Calculated properties

ordered W0.5Mo0.5VO5 [P-4, no. 81], nanosheet, 2 layers by vdW-DF-C09 -> magnetic moment per atom 0.1 μB/atom
barium orthostannate (Ba2SnO4), (001)-oriented film, about 13 Å thick by PBE -> calculated band gap 2.4 eV
Ca2 F6 Sr1 [I4/mmm, no. 139], neutral vacancy on the Sr sublattice (V_{Sr}), 36-atom cell, from the pure elements by SevenNet-0 (machine-learned potential) -> defect formation enthalpy ΔH_f 12.9 eV
Co4 Cu1 S8 Zn1 [F-43m, no. 216] by PET-OMat-S (machine-learned potential) -> VRH shear modulus G 38.11 GPa, aggregate Young's modulus Y (VRH) 101.6 GPa, highest Γ-point phonon frequency of the simulation cell 391.3 cm^-1, enthalpy of mixing ΔH_mix from the I41/amd end members CuCo2S4 and ZnCo2S4 -0.105 meV atom⁻¹, Poisson's ratio from the Hill-averaged bulk and shear moduli 0.333, longitudinal sound speed in the polycrystalline material 5.677 km s⁻¹
TiSi [Cmmm], (010) surface, 8.4 Å film by PBE -> near-Fermi-level density of states (DOS, window half-width ≈ 0.2 eV) 0.869 states/eV per atom
magnesium metagermanate (MgGeO3) [C2/m, no. 12] by SevenNet-l3i5+D3(BJ) (machine-learned potential) -> VRH shear modulus G 33.15 GPa, aggregate Young's modulus Y (VRH) 91.99 GPa
HfGeO4 [P2/c] by PBEsol -> enthalpy of formation -2.6 eV atom⁻¹
Ga2AlPAs2 [P3m1], neutral Cu interstitial, 24-atom cell, from the pure elements by PBE+D3 (remark: doubtful: it includes the strain energy of another functional's geometry) -> defect formation enthalpy ΔH_f 2.0 eV